Computed values

Formula, System, Method, Remark, "Infrared intensity (per cell, field normal to the surface) [km/mol]"
bare Si(001)-2×1, "band of the bend of SiH bonded to three Si (2 modes per cell) at the reacting site after the step SnH4(g) → SnH3* + H* (at the two atoms of one dimer (bare Si and bare Si)), cell area 2.4 nm²", r2SCAN+rVV10, "not checked against measurements; this method's intensities are noisy on Si and Ge, and weak ones by twofold or more; the product may have lower forms", 3.0
amorphous SiO2 with 4.1 Si-CH3 per nm², "band of the C-H stretch of CH3 bonded to Si (one mode per cell), cell area 1.5 nm²", r2SCAN+rVV10, "not checked against measurements; one small patch, and a learned potential made the glass", 0.6